Task: estimate the mTASK result for MgPbSnSe3(11-20) surface (space group #156) (film thickness 8.3 Å).
Answer: calculated direct band gap 2.720 eV

Task: estimate the DFT-HSE06 result for CuPtBiS3(001) surface (space group #19) (film thickness 18.7 Å).
Answer: calculated direct band gap 1.569 eV